CuRu₂O₆ in Immm, No. 71 by r²SCAN+U => cell volume per atom 10.9 Å3/atom
Cr₃Ni₃C(100) in Fd-3m, No. 227 by DFT (r2SCAN) => work function Φ 3.96 eV